Calculated properties

formula, space group, case, functional, remark, isotropic ¹⁷⁷Hf hyperfine coupling a [MHz], axial ¹⁷⁷Hf hyperfine coupling b (A∥ = a + 2b) [MHz]
monoclinic HfO2, P21/c, "interstitial H, charge 0, spin 1/2, about C1 symmetry, nucleus: Hf with 7 O at 2.04 to 2.25 Å, 4.29 Å from the atom with the most spin", PBEsol on HSE06 geometries, this charge is never the stable one; the isotropic part lacks core polarization, 18.4, 1.29
Hf1 O4 Zr1, "Pc, no. 7", "substitutional Ga impurity at the Hf site, polar orthorhombic phase, Hf and Zr in alternate (001) planes, charge 0, spin 1/2, about C1 symmetry, nucleus: Hf with 7 O at 2.02 to 2.36 Å, 2.36 Å from the atom with the most spin", PBEsol on HSE06 geometries, "a lower, rearranged state exists; the isotropic part lacks core polarization", -10.9, -0.25